According to r²SCAN, potassium arsenite (KAsO2) in #166 has a lowest optical phonon at the zone centre (negative if imaginary) of -268.7 cm⁻¹. At the MACE-MPA-0 (machine-learned potential) level, Hf2Zr2SnSe10 in R-3m (remark: doubtful: it relaxed to a cell whose proportions differ from the given one's by over 8%) shows a lowest optical phonon at the zone centre (negative if imaginary) of 23.09 cm⁻¹. At the PET-OMat-S (machine-learned potential) level, ordered CdSe0.5Te0.5 in #156 (+1.6% biaxial strain parallel to (0001), zero out-of-plane strain) shows a lowest optical phonon at the zone centre (negative if imaginary) of 33.80 cm⁻¹. At the SevenNet-l3i5 (machine-learned potential) level, ordered Ge0.75Sn0.25 in #164 shows a lowest optical phonon at the zone centre (negative if imaginary) of 33.86 cm⁻¹.